Relaxed structures from a DFT study of As on Al's site near the interface of Al2O3 on cation-terminated In0.5Ga0.5As(001)

They can include metastable forms and reference structures, such as a clean host or a free molecule. Learned potentials proposed many of the starting structures, and made any amorphous part.

A periodic cell (Al57As49Ga28H2In28O98, charge +1, net moment 1 μB), relaxed in r2SCAN:
262
Lattice="11.849 0 0 0 11.7451 0 0.4268 0.5867 31.418" pbc="T T T"
In 6.544 5.65 0.018
In 0.466 0.151 0.057
Ga 9.105 3.155 0.105
O 7.877 10.626 0.137
Ga 2.664 3.333 0.242
In 11.44 6.629 0.277
In 6.136 0.089 0.469
Ga 8.977 9.307 0.847
Ga 2.911 9.202 0.859
As 4.394 4.761 1.51
As 7.66 1.832 1.666
As 10.267 4.733 1.664
As 7.547 7.485 1.744
As 1.692 1.685 1.831
As 1.562 7.487 1.825
As 10.557 10.805 1.884
As 4.431 10.649 2.017
In 0.051 3.231 3.113
In 5.927 3.285 3.07
Ga 9.027 0.38 3.224
Ga 3.115 6.094 3.18
Ga 8.891 6.088 3.241
In 6.005 8.969 3.275
In 0.087 9.129 3.303
Ga 3.01 0.36 3.399
As 1.701 4.639 4.618
As 7.647 10.542 4.612
As 4.47 1.811 4.712
As 10.319 1.848 4.712
As 7.531 4.634 4.686
As 4.343 7.597 4.726
As 10.307 7.582 4.664
As 1.693 10.547 4.788
In 6.044 0.244 6.114
In 0.103 6.124 6.097
Ga 8.965 9.075 6.123
In 11.892 0.308 6.156
Ga 3.041 3.221 6.151
Ga 8.925 3.23 6.181
In 5.98 6.133 6.163
Ga 3.03 9.076 6.225
As 7.598 1.715 7.627
As 1.677 1.751 7.613
As 4.386 4.669 7.631
As 10.335 4.686 7.598
As 1.656 7.582 7.629
As 7.592 7.62 7.599
As 10.314 10.537 7.602
As 4.429 10.556 7.616
Ga 8.962 0.244 9.091
Ga 3.042 0.271 9.072
In 5.983 3.181 9.087
In 11.905 3.198 9.089
Ga 3.024 6.122 9.093
Ga 8.971 6.149 9.059
In 11.883 9.047 9.082
In 5.989 9.064 9.094
As 7.607 4.673 10.504
As 4.405 7.564 10.546
As 1.658 10.528 10.495
As 7.594 10.517 10.549
As 4.395 1.719 10.559
As 10.328 1.703 10.554
As 1.648 4.679 10.551
As 10.314 7.57 10.575
Ga 2.992 9.037 11.947
In 6.031 0.267 12.027
Ga 3.012 3.207 11.994
Ga 8.947 3.2 11.987
In 6.044 6.121 12.03
Ga 8.924 9.027 12.025
In 11.934 11.964 12.027
In 11.916 6.108 12.082
As 1.657 1.752 13.449
As 4.418 4.649 13.443
As 4.393 10.463 13.359
As 10.268 10.506 13.448
As 7.59 1.788 13.476
As 10.321 4.59 13.505
As 1.645 7.65 13.505
As 7.607 7.566 13.56
Ga 3.07 11.963 14.763
Ga 9.021 0.345 14.911
Ga 3.076 6.15 14.87
In 5.9 9.038 14.944
In 11.785 3.012 15.041
In 5.932 3.176 15.005
Ga 8.951 6 15.012
In 11.745 8.996 14.985
As 1.735 4.573 16.176
As 7.53 10.631 16.238
As 1.553 10.656 16.168
As 4.464 1.451 16.347
As 7.635 4.491 16.487
As 4.397 7.535 16.477
As 10.465 1.374 16.589
As 10.352 7.408 16.555
Ga 3.07 3.029 17.543
Ga 2.804 9.09 17.535
Ga 8.767 9.003 17.553
In 0.482 6.062 17.834
In 6.314 6.277 17.815
Ga 8.986 2.782 17.924
In 6.299 0.385 18.033
O 1.453 7.942 18.19
O 4.416 3.864 18.433
O 7.44 7.951 18.352
In 1.191 11.828 18.481
O 1.734 2.155 18.682
O 7.923 1.496 18.89
H 9.62 3.766 18.934
O 2.88 10.384 18.951
O 8.677 10.023 19.197
O 0.299 4.792 19.446
O 3.072 6.083 19.715
Al 7.179 9.031 19.749
Al 4.344 4.922 19.783
O 5.881 5.867 19.831
Al 0.99 8.343 19.803
O 5.524 9.498 19.819
O 5.072 12.069 19.765
Al 0.855 3.155 19.853
O 11.287 9.15 19.854
O 11.781 11.587 20.093
Al 4.183 10.531 20.18
Al 10.17 10.578 20.153
As 4.539 2.067 20.481
O 11.318 2.431 20.643
Al 8.104 1.431 20.685
O 6.298 2.446 20.768
O 12.085 7.059 20.787
O 2.405 8.539 20.872
O 9.613 0.439 21.061
O 1.741 3.818 21.201
Al 0.728 5.395 21.176
Al 3.159 6.992 21.153
O 7.369 8.05 21.22
O 4.357 3.987 21.302
Al 6.209 6.694 21.374
O 8.639 3.062 21.472
Al 10.99 8.371 21.525
Al 11.491 0.86 21.611
O 9.612 9.658 21.6
O 3.305 10.694 21.835
Al 10.38 3.315 21.874
O 7.351 11.988 21.865
Al 6.98 3.661 21.955
O 11.06 4.927 22.137
O 4.641 7.036 22.061
O 4.398 1.247 22.17
O 1.363 1.072 22.316
O 6.959 5.391 22.344
O 2.245 5.98 22.332
Al 2.968 4.262 22.494
O 9.896 7.399 22.533
Al 2.209 9.363 22.46
Al 8.486 8.557 22.57
O 0.396 9.153 22.556
Al 6.045 1.001 22.741
Al 9.059 11.425 22.771
Al 2.898 12.12 22.865
O 10.938 11.52 23.054
O 11.089 2.355 23.183
O 6.614 2.634 23.327
Al 10.387 5.98 23.424
O 2.945 8.246 23.648
O 4.193 4.796 23.71
O 8.505 9.988 23.732
Al 1.086 2.144 23.772
O 1.655 3.812 23.764
Al 3.738 6.597 23.808
O 8.902 1.157 23.902
O 7.581 7.684 23.877
Al 11.866 10.313 23.865
Al 7.379 5.97 24.016
O 1.849 10.478 24.066
O 9.027 5.15 24.177
O 2.896 1.347 24.347
O 6.246 12.184 24.429
O 11.76 6.396 24.463
Al 7.429 1.757 24.621
Al 1.204 5.185 24.803
O 5.202 6.812 24.812
Al 10.372 1.68 24.858
Al 2.44 9.09 25.111
O 12.147 1.453 25.194
O 6.857 4.824 25.236
Al 8.15 8.949 25.154
O 11.03 9.603 25.234
Al 5.066 4.797 25.254
O 2.647 6.013 25.32
O 6.345 9.553 25.433
O 9.463 7.608 25.587
Al 8.597 4.159 25.701
Al 11.409 7.815 25.703
O 10.292 3.367 25.753
Al 3.744 1.55 25.898
Al 5.378 8.17 25.933
Al 6.101 11.223 25.928
O 4.674 3.112 25.977
O 7.883 2.544 26.065
O 1.261 8.383 26.191
O 9.773 0.527 26.258
O 3.738 8.853 26.256
O 1.042 4.381 26.382
O 4.605 11.875 26.561
O 8.593 9.742 26.727
Al 10.292 10.538 26.707
Al 0.771 1.089 26.827
O 4.561 5.413 26.961
O 2.421 1.552 27.118
Al 11.425 3.704 27.11
Al 2.648 5.166 27.064
O 11.16 6.626 27.064
Al 9.396 6.687 27.078
O 6.595 7.505 27.107
O 12.117 11.216 27.06
O 8.787 5.053 27.248
O 6.977 12.094 27.236
Al 8.5 1.301 27.374
Al 2.611 8.152 27.603
Al 4.891 3.717 27.742
O 11.572 2.099 27.863
O 1.933 6.516 28.018
Al 7.645 8.859 28.064
O 3.131 3.86 28.238
Al 5.627 6.371 28.157
O 10.834 9.486 28.216
O 4.187 7.615 28.408
Al 5.43 12.172 28.378
O 4.935 2.149 28.486
O 8.857 2.692 28.539
O 6.319 4.651 28.485
Al 12.122 6.241 28.457
O 8.874 7.48 28.499
O 6.083 9.752 28.464
Al 12.222 10.455 28.618
Al 8.057 4.245 28.722
O 11.733 4.534 28.717
O 1.969 9.575 28.696
Al 3.097 2.013 28.764
O 9.256 12.069 28.819
Al 10.571 1.447 29.225
O 3.723 11.957 29.16
Al 5.202 8.611 29.442
Al 10.011 8.504 29.474
O 8.457 9.528 29.544
O 11.444 7.217 29.691
O 11.76 11.808 29.721
O 6.188 7.154 29.771
Al 3.032 10.525 29.768
Al 8.081 11.188 29.789
O 6.533 12.074 29.846
O 1.728 2.175 29.923
Al 0.64 3.575 30.035
O 8.35 4.77 30.441
O 10.903 2.697 30.584
O 4.186 9.429 30.592
H 4.136 3.269 30.701
O 1.491 4.683 31.092
O 10.473 8.839 31.197
O 2.14 10.815 31.257

A periodic cell (Al57As49Ga28H2In28O98), relaxed in r2SCAN:
262
Lattice="11.849 0 0 0 11.7451 0 0.4268 0.5867 31.418" pbc="T T T"
In 6.544 5.62 0.015
In 0.47 0.117 0.066
Ga 9.104 3.12 0.095
O 7.894 10.602 0.107
Ga 2.674 3.303 0.228
In 11.434 6.597 0.28
In 6.143 0.061 0.431
Ga 8.98 9.277 0.842
Ga 2.92 9.184 0.865
As 4.389 4.738 1.5
As 7.651 1.807 1.652
As 10.259 4.702 1.659
As 7.539 7.469 1.741
As 1.69 1.673 1.821
As 1.554 7.476 1.823
As 10.554 10.777 1.883
As 4.441 10.641 2.005
In 0.051 3.213 3.123
In 5.924 3.266 3.074
Ga 9.024 0.362 3.222
Ga 3.107 6.081 3.179
Ga 8.886 6.073 3.243
In 6.004 8.96 3.285
In 0.082 9.111 3.323
Ga 3.013 0.35 3.394
As 1.692 4.635 4.625
As 7.64 10.539 4.619
As 4.462 1.801 4.72
As 10.309 1.836 4.713
As 7.519 4.63 4.689
As 4.334 7.588 4.725
As 10.296 7.568 4.678
As 1.688 10.549 4.791
In 6.038 0.239 6.131
In 0.095 6.116 6.116
Ga 8.953 9.075 6.134
In 11.887 0.308 6.168
Ga 3.033 3.22 6.159
Ga 8.919 3.227 6.183
In 5.971 6.132 6.175
Ga 3.024 9.075 6.227
As 7.586 1.728 7.64
As 1.659 1.764 7.631
As 4.372 4.673 7.646
As 10.318 4.684 7.617
As 1.644 7.591 7.641
As 7.572 7.633 7.617
As 10.299 10.545 7.614
As 4.421 10.55 7.631
Ga 3.033 0.278 9.07
Ga 8.953 0.265 9.102
In 5.973 3.195 9.103
In 11.89 3.208 9.121
Ga 3.01 6.132 9.105
Ga 8.955 6.165 9.066
In 5.972 9.069 9.132
In 11.869 9.057 9.09
As 7.588 4.702 10.527
As 1.645 10.54 10.5
As 4.372 1.733 10.566
As 10.308 1.719 10.594
As 1.626 4.708 10.582
As 4.378 7.565 10.588
As 10.299 7.585 10.59
As 7.585 10.546 10.569
In 11.941 0.23 12.037
In 6.019 0.304 12.034
Ga 2.989 3.217 12.002
Ga 8.935 3.252 12.011
Ga 2.956 9.049 11.969
Ga 8.923 9.061 12.033
In 6.016 6.121 12.073
In 11.898 6.148 12.117
As 4.345 10.515 13.35
As 1.634 1.781 13.471
As 7.558 1.85 13.49
As 4.387 4.63 13.494
As 10.287 10.521 13.47
As 10.311 4.639 13.56
As 7.587 7.609 13.573
As 1.599 7.693 13.584
Ga 3.084 0.289 14.793
Ga 9.049 0.434 14.854
Ga 3.022 6.13 14.883
In 5.83 9.074 14.902
Ga 8.937 6.079 15.04
In 5.867 3.133 15.087
In 11.795 3.051 15.077
In 11.698 9.04 15.113
As 7.568 10.641 16.074
As 1.554 10.738 16.249
As 1.711 4.614 16.314
As 4.389 7.523 16.446
As 4.519 1.342 16.467
As 7.589 4.582 16.519
As 10.45 1.403 16.592
As 10.276 7.427 16.72
Ga 2.645 8.931 17.421
Ga 2.965 2.878 17.51
Ga 8.764 9.191 17.635
Ga 9.1 2.99 17.848
In 6.406 6.497 17.826
In 0.358 5.952 18.084
O 1.467 7.717 18.237
In 7.115 11.811 18.328
O 7.256 8.345 18.457
O 1.568 2.267 18.619
In 1.404 11.888 18.627
H 9.897 3.962 18.786
O 8.999 10.607 18.864
O 8.062 1.816 19.038
O 4.202 3.15 18.993
O 2.42 9.909 19.124
O 3.481 0.437 19.597
O 5.796 10.716 19.631
O 3.507 5.755 19.733
Al 1.087 8.533 19.746
O 0.737 4.853 19.843
O 6.114 5.908 19.83
Al 6.365 9.053 19.808
O 11.37 9.349 19.82
As 4.79 1.612 19.896
Al 4.772 4.598 19.94
O 4.647 8.61 19.914
Al 1.231 3.178 20.099
Al 3.922 10.384 20.075
Al 10.306 10.773 20.061
O 11.843 11.779 20.117
Al 3.693 7.245 20.564
O 11.867 7.194 20.623
Al 8.414 1.611 20.753
O 11.559 2.609 20.823
O 5.779 3.527 20.915
O 2.298 8.184 21.019
O 9.748 0.552 21.187
O 2.596 3.271 21.193
O 7.118 8.283 21.246
Al 0.637 5.763 21.369
Al 6.289 6.7 21.422
Al 10.931 8.502 21.43
O 8.745 3.215 21.53
O 9.552 9.797 21.481
O 7.238 0.615 21.555
Al 11.565 0.947 21.675
O 3.244 10.535 21.823
O 4.456 1.188 21.884
Al 10.51 3.424 21.994
Al 7.079 3.816 22.033
O 4.648 6.873 22.007
O 1.387 0.986 22.344
O 11.054 5.07 22.286
O 7.077 5.52 22.437
O 2.024 5.753 22.509
O 9.824 7.518 22.475
Al 8.406 8.656 22.493
Al 2.195 9.185 22.499
Al 6.009 1.111 22.646
O 0.361 9.109 22.551
Al 3.011 12.145 22.618
Al 2.809 4.131 22.651
Al 9.276 11.371 22.791
O 11.046 11.48 23.119
O 11.108 2.301 23.226
O 6.674 2.663 23.292
O 4.254 4.654 23.51
Al 10.273 6.164 23.53
Al 3.744 6.491 23.603
O 2.981 8.116 23.681
O 8.524 10.026 23.698
Al 1.173 1.957 23.843
O 1.575 3.65 23.836
O 8.93 1.086 23.856
O 7.583 7.749 23.862
Al 11.929 10.232 23.917
Al 7.257 6.058 24.145
O 2.983 1.25 24.227
O 1.848 10.294 24.154
O 8.976 5.227 24.266
O 6.241 12.162 24.301
Al 7.459 1.7 24.546
O 11.755 6.466 24.48
Al 1.184 5.187 24.699
O 5.27 6.7 24.668
Al 10.388 1.63 24.863
Al 2.476 8.951 25.14
Al 8.189 8.955 25.124
O 12.158 1.343 25.224
Al 5.003 4.732 25.182
O 6.805 4.755 25.244
O 2.738 5.83 25.22
O 11.036 9.559 25.275
O 6.348 9.516 25.381
O 9.471 7.57 25.552
O 10.273 3.315 25.736
Al 8.56 4.122 25.687
Al 3.746 1.475 25.83
Al 11.437 7.801 25.762
Al 5.407 8.087 25.831
Al 6.096 11.197 25.823
O 4.62 3.068 25.904
O 7.881 2.479 26.004
O 1.294 8.297 26.247
O 9.773 12.224 26.235
O 0.997 4.402 26.321
O 3.783 8.694 26.269
O 4.605 11.809 26.482
O 8.596 9.702 26.714
Al 10.297 10.505 26.735
Al 0.771 1.02 26.86
O 4.558 5.377 26.915
Al 2.632 5.094 26.999
O 6.574 7.442 27.048
O 2.43 1.487 27.057
Al 11.424 3.665 27.073
Al 9.384 6.636 27.05
O 11.142 6.595 27.081
O 12.11 11.158 27.106
O 8.764 5.008 27.238
O 6.973 12.035 27.155
Al 8.489 1.257 27.337
Al 2.636 8.068 27.646
Al 4.886 3.673 27.682
O 11.563 2.056 27.847
O 1.94 6.43 27.993
Al 7.629 8.812 28.043
Al 5.612 6.325 28.139
O 3.125 3.791 28.17
O 10.835 9.421 28.221
Al 5.446 12.104 28.321
O 4.945 2.088 28.398
O 6.069 9.696 28.44
O 8.797 2.637 28.509
O 6.293 4.605 28.467
Al 12.126 6.18 28.453
O 8.858 7.44 28.462
O 4.177 7.53 28.484
Al 3.109 1.956 28.711
Al 8.031 4.199 28.712
O 11.735 4.474 28.688
O 1.983 9.51 28.717
Al 12.225 10.381 28.654
O 9.267 12.014 28.773
O 3.74 11.899 29.1
Al 10.582 1.382 29.217
Al 9.995 8.442 29.464
Al 5.218 8.56 29.455
O 8.448 9.482 29.52
O 6.245 7.124 29.735
O 11.441 7.157 29.688
O 11.752 11.751 29.735
Al 3.057 10.484 29.762
Al 8.096 11.145 29.767
O 6.548 12.032 29.795
O 1.732 2.109 29.866
Al 0.647 3.513 30.003
O 8.345 4.729 30.422
O 10.9 2.649 30.556
O 4.215 9.404 30.599
H 4.13 3.228 30.67
O 1.5 4.628 31.047
O 10.463 8.8 31.179
O 2.165 10.8 31.241

A periodic cell (Al57As49Ga28H2In28O98, charge +2), relaxed in HSE06:
262
Lattice="11.849 0 0 0 11.7451 0 0.4268 0.5867 31.418" pbc="T T T"
In 6.506 5.672 0.031
In 0.518 0.091 0.11
Ga 9.071 3.144 0.08
O 7.891 10.59 0.149
Ga 2.681 3.318 0.25
In 11.408 6.623 0.28
In 6.152 0.047 0.489
Ga 2.939 9.148 0.849
Ga 8.982 9.272 0.874
As 4.413 4.733 1.522
As 7.665 1.808 1.663
As 10.271 4.702 1.652
As 1.716 1.674 1.842
As 1.557 7.458 1.822
As 7.547 7.463 1.77
As 10.581 10.766 1.894
As 4.447 10.606 2.018
In 0.069 3.22 3.119
In 5.956 3.265 3.084
Ga 9.054 0.369 3.226
Ga 3.122 6.075 3.186
Ga 8.915 6.063 3.25
In 6.025 8.958 3.307
In 0.12 9.106 3.326
Ga 3.042 0.34 3.405
As 1.716 4.625 4.634
As 7.673 10.534 4.626
As 4.506 1.791 4.723
As 10.351 1.833 4.717
As 7.552 4.619 4.701
As 4.366 7.574 4.737
As 10.338 7.562 4.679
As 1.719 10.539 4.801
In 6.082 0.238 6.131
In 0.136 6.118 6.115
Ga 8.998 9.066 6.13
In 11.927 0.304 6.162
Ga 3.075 3.209 6.155
Ga 8.961 3.219 6.185
In 6.012 6.127 6.17
Ga 3.067 9.068 6.23
As 1.709 1.743 7.63
As 7.634 1.713 7.649
As 4.427 4.662 7.646
As 10.374 4.675 7.618
As 1.691 7.583 7.65
As 7.62 7.616 7.617
As 4.473 10.543 7.635
As 10.354 10.537 7.615
Ga 9.009 0.248 9.097
Ga 3.086 0.265 9.07
In 6.033 3.191 9.09
In 11.954 3.199 9.096
Ga 3.07 6.124 9.095
Ga 9.011 6.15 9.057
In 6.034 9.063 9.11
In 11.936 9.068 9.081
As 7.651 4.678 10.535
As 1.7 10.539 10.531
As 4.439 1.729 10.565
As 10.386 1.708 10.583
As 1.691 4.686 10.57
As 4.454 7.56 10.58
As 10.374 7.578 10.57
As 7.641 10.524 10.573
In 6.078 0.293 12.007
In 12.003 0.251 12.047
Ga 3.066 3.216 11.988
Ga 9.021 3.225 11.99
In 6.082 6.113 12.05
Ga 3.032 9.031 11.959
Ga 8.995 9.032 12.007
In 11.97 6.139 12.068
As 4.428 10.503 13.357
As 1.706 1.808 13.504
As 7.654 1.804 13.481
As 4.457 4.633 13.495
As 10.395 4.636 13.541
As 10.383 10.473 13.462
As 1.696 7.629 13.555
As 7.693 7.553 13.556
Ga 9.076 0.301 14.811
In 5.993 9.068 14.83
Ga 3.112 11.994 14.765
Ga 3.095 6.108 14.918
In 6.012 3.181 15.006
In 11.833 8.977 15.045
In 11.963 3.214 15.078
Ga 9.058 6.058 15.05
As 1.616 10.696 16.211
As 7.592 10.65 16.16
As 4.554 1.453 16.398
As 4.522 7.557 16.388
As 10.379 1.6 16.478
As 7.667 4.55 16.536
As 1.796 4.705 16.492
As 10.428 7.416 16.688
Ga 2.93 9.069 17.4
Ga 8.801 9.066 17.513
Ga 3.035 2.874 17.609
In 6.445 6.454 17.79
In 0.395 0.474 17.979
Ga 8.9 2.854 17.984
In 6.347 12.017 18.029
O 1.57 8.026 18.169
In 0.54 6.207 18.298
O 7.358 8.197 18.397
O 1.605 2.108 18.582
O 7.852 1.511 18.925
O 4.286 3.322 19.063
H 9.662 3.683 19.058
O 2.859 10.076 19.091
O 8.749 10.197 19.098
O 3.316 6.037 19.521
Al 1.392 9.031 19.577
O 5.765 10.431 19.62
O 4.16 0.858 19.745
Al 7.217 9.352 19.74
O 0.723 4.613 19.777
Al 4.552 4.915 19.807
O 6.052 5.836 19.802
O 11.544 9.36 19.838
O 11.648 11.788 19.93
Al 1.11 2.942 20.036
Al 10.212 10.634 20.108
Al 4.052 10.858 20.148
O 11.826 6.973 20.462
As 4.345 2.322 20.647
Al 8.054 1.438 20.71
O 6.191 2.353 20.84
O 11.472 2.495 20.851
O 2.311 8.369 20.938
Al 3.065 6.826 21.015
O 9.572 0.475 21.114
O 2.593 2.859 21.1
Al 0.425 5.515 21.246
O 7.167 8.257 21.176
Al 11.048 8.351 21.331
O 4.598 4.016 21.4
Al 6.205 6.738 21.362
O 9.612 9.524 21.368
O 8.581 3.062 21.487
Al 11.447 0.825 21.617
O 3.276 10.669 21.821
O 7.311 12 21.888
Al 10.32 3.281 21.978
Al 6.907 3.689 21.968
O 2.092 5.656 21.989
O 4.545 6.886 21.966
O 4.321 1.323 22.224
O 10.931 4.919 22.235
O 1.258 0.936 22.408
O 6.923 5.436 22.351
Al 3.004 4.127 22.513
O 9.924 7.405 22.45
Al 8.518 8.56 22.463
O 0.385 9.066 22.518
Al 2.202 9.273 22.458
Al 6.004 1.07 22.722
Al 9.018 11.506 22.808
Al 2.834 12.066 22.903
O 10.892 11.431 22.985
O 11.014 2.331 23.287
O 6.583 2.67 23.354
Al 10.26 6.061 23.513
O 1.586 3.754 23.619
O 2.923 8.125 23.612
O 8.559 9.977 23.62
O 4.162 4.759 23.715
Al 1.017 2.068 23.813
Al 3.826 6.575 23.842
O 7.633 7.7 23.794
Al 11.836 10.235 23.803
O 8.867 1.153 23.955
O 1.852 10.381 24.022
Al 7.226 6.026 24.072
O 8.924 5.189 24.229
O 6.197 0.455 24.412
O 2.825 1.292 24.385
O 11.753 6.373 24.433
Al 7.381 1.759 24.642
O 5.341 6.845 24.694
Al 1.174 5.138 24.751
Al 10.313 1.708 24.962
Al 2.437 9.002 25.077
Al 8.2 8.956 25.071
O 6.789 4.771 25.232
O 2.632 5.972 25.225
O 11.046 9.581 25.218
O 12.097 1.453 25.253
Al 5.043 4.607 25.258
O 6.385 9.558 25.372
O 9.499 7.574 25.521
Al 8.547 4.171 25.728
Al 11.423 7.793 25.7
O 10.263 3.399 25.802
Al 3.71 1.455 25.931
Al 5.43 8.177 25.893
Al 6.11 11.213 25.919
O 4.644 3.008 25.976
O 7.881 2.54 26.057
O 1.269 8.345 26.176
O 3.757 8.766 26.185
O 9.756 0.525 26.304
O 1.055 4.32 26.316
O 4.598 11.802 26.557
O 8.617 9.721 26.657
Al 10.307 10.529 26.7
Al 0.755 1.062 26.865
O 4.53 5.365 26.873
Al 2.632 5.118 27.034
O 11.156 6.595 27.047
Al 9.391 6.685 27.048
O 2.407 1.494 27.147
Al 11.441 3.685 27.121
O 6.6 7.474 27.056
O 12.113 11.187 27.057
O 6.976 12.087 27.224
O 8.708 5.092 27.251
Al 8.481 1.326 27.426
Al 2.628 8.114 27.581
Al 4.859 3.679 27.755
O 11.558 2.079 27.88
O 1.93 6.482 27.96
Al 7.653 8.87 28.016
Al 5.612 6.357 28.116
O 3.115 3.826 28.21
O 10.839 9.471 28.196
O 8.879 7.506 28.45
O 4.192 7.574 28.37
O 6.062 9.719 28.379
Al 5.441 12.13 28.394
O 4.922 2.108 28.476
O 8.694 2.726 28.531
O 6.244 4.655 28.472
Al 12.123 6.232 28.453
Al 0.398 10.406 28.605
Al 7.983 4.278 28.736
O 11.778 4.518 28.696
O 1.997 9.539 28.66
Al 3.094 1.966 28.789
O 9.277 12.122 28.872
O 3.735 11.918 29.159
Al 10.678 1.361 29.282
Al 5.215 8.584 29.399
Al 10.002 8.503 29.455
O 8.456 9.554 29.478
O 6.201 7.141 29.73
O 11.458 7.22 29.676
O 11.825 11.745 29.73
Al 3.048 10.482 29.76
Al 8.113 11.199 29.814
O 1.713 2.133 29.919
O 6.54 12.029 29.854
Al 0.648 3.549 30.047
O 8.305 4.793 30.446
O 10.896 2.687 30.558
O 4.203 9.383 30.559
H 4.121 3.239 30.672
O 1.511 4.653 31.079
O 10.437 8.81 31.177
O 2.168 10.764 31.245
